{"formula": "(10-14) Sc2GeTe surface", "sg": "R-3m", "case": "slab: large", "xc": "r²SCAN", "O adsorption energy (r2SCAN) [eV]": -0.94}
{"formula": "Mo26Sn", "sg": "Im-3m", "case": "dilute Sn solute", "xc": "r²SCAN", "enthalpy of solution of the dopant [eV]": 0.60, "dopant solution enthalpy ΔH_sol at the solid solubility limit [eV]": 0.60, "solute misfit volume ΔV [Å^3]": 3.9, "binding energy E_bind between a dopant atom and a vacancy [eV]": 0.59}
{"formula": "KIr2Ge2", "sg": "I4/mmm", "xc": "r²SCAN", "atomic volume [Å³ per atom]": 19.8}
{"formula": "LuAg4Sc3S8", "sg": "Pm", "xc": "r²SCAN", "ρ_calc [g/cm^3]": 5.07, "ΔE vs. competing phases [meV/atom]": 15, "cohesive energy of the solid [eV atom⁻¹]": 4.64}
{"formula": "ZnO", "sg": "I4/m", "xc": "HSE", "net magnetization [μ_B/atom]": 0.00, "experiment": "ZnO (P63mc): saturation moment per atom 0.0045 μB (298 K, defect-induced, 480 nm sputtered oxygen-tuned film; thicker films diamagnetic, SQUID magnetometry)"}
{"formula": "Hf3GeSi5", "sg": "Cmcm", "case": "(010) surface", "xc": "r²SCAN", "surface energy per unit area [J/m²]": 1.62}
{"formula": "KBa3Al5SiO12Te", "sg": "P2", "case": "(110) surface", "xc": "r²SCAN", "remark": "perhaps lowered by a distortion", "surface energy per unit area [J/m²]": 0.95}
{"formula": "CaTa2O6", "sg": "P-31m", "xc": "the study of doping limits (r2SCAN, against HSE06's band edges)", "p-type doping limit relative to the valence band maximum [eV]": 1.80, "n-type Fermi-level pinning position below the conduction band edge [eV]": 0.46}
{"formula": "(100) CsCl-type OsSi surface", "xc": "r²SCAN", "surface energy per unit area [J/m²]": 2.01}
{"formula": "MgCoGa2", "sg": "P21/c", "xc": "r²SCAN", "ρ_calc [g/cm^3]": 6.22, "ΔE vs. competing phases [meV/atom]": -14, "cohesive energy of the solid [eV atom⁻¹]": 3.25, "Fermi-level density of states [per eV per atom]": 0.14}
{"formula": "ScSiTe3", "sg": "R-3", "xc": "r2SCAN+rVV10", "calculated band-gap energy [eV]": 0.90}
{"formula": "HfTi2Hg4", "sg": "I4/mmm", "xc": "r²SCAN", "formation energy [eV atom⁻¹]": -0.07}
{"formula": "TlGeCl3", "sg": "P212121", "xc": "r2SCAN+rVV10", "net magnetization [μ_B/atom]": 0.00}
{"formula": "Zn12TlSn12As6P17", "sg": "P1", "xc": "r2SCANh", "calculated band-gap energy [eV]": 0.70}
{"formula": "LiBaBeO(BO3)", "sg": "P31c", "xc": "r²SCAN", "K0 [GPa]": 101}
{"formula": "MnPd2", "sg": "Pnma", "case": "(210) surface", "xc": "r²SCAN", "vacuum work function [eV]": 4.66}